* Sc₄MgRu₅ (P4/mmm, no. 123): DFT-r2SCAN total magnetic moment per atom 0.00 μB/atom
* La₂MgAu₄Ge₃ (P4̄m2, no. 115): DFT-r2SCAN density of states at the Fermi level 0.33 per eV per atom
* NbAlB₃ (Cmcm, no. 63): DFT-r2SCAN cell volume per atom 9.5 A^3/atom
* Ti(TeO₃)₂ (P2₁/c, no. 14): DFT-HSE06 calculated E_g 4.04 eV